Calculated properties

rhombohedral Nb2Co3Zn2 [R-3m, rhombohedral], (0001) surface, 12.6 Å slab by DFT (r2SCAN) → surface energy γ 1.23 J m⁻²
orthorhombic BaZn2Si2O7 [Cmcm, orthorhombic] by hybrid DFT (HSE06) → computed energy gap 5.26 eV
monoclinic MgPb3S3Se [Cm, monoclinic] by DFT (r2SCAN) → mh* (harmonic average over directions) 0.243 m0
Fe10GaAl5 [C2], neutral Fe vacancy (11-fold site), 32-atom cell by DFT (r2SCAN) (remark: doubtful: the cells may differ in a second way, such as a distortion that only some of them made, so their differences needn't come from the stated change) → average outward relaxation of the first-neighbor shell around the defect -0.066 Å, maximum host-atom displacement Δr_max 0.634 Å
orthorhombic TlCrO2Cl2 [Pmm2, orthorhombic] by DFT (LDA) → computed largest eigenvalue gap in the neighborhood of the Fermi level 0.278 eV, computed HOMO-LUMO gap 0.278 eV
monoclinic NiV2S4 [C2/m, monoclinic], (001) surface, 5.2 Å slab by HSEsol → density of states within about 0.2 eV of the Fermi energy 0.137 states/eV per atom
orthorhombic YMn4Si2 [Cmmm, orthorhombic] by DFT (r2SCAN) → density of states within about 0.2 eV of the Fermi energy 0.601 states/eV per atom
tetragonal TiNbRu2 [P4/mmm, tetragonal], Ta incorporated on the Nb sublattice (Ta_Nb), 1-in-8 replacement by r2SCAN+SOC (remark: doubtful: the cells may differ in a second way, such as a distortion that only some of them made, so their differences needn't come from the stated change) → density of states within about 0.4 eV of the Fermi energy 0.710 states/eV per atom